Simulation summary

formula & space group & case & functional & substitution energy [eV] \\
\hline
Fe$_{2}$EuSi$_{2}$ & I4/mmm, no. 139 & point defect $\mathrm{Mn_{Fe}}$, sublattice concentration 1/10 & MACE-MPA-0 (machine-learned potential) & 0.2 \\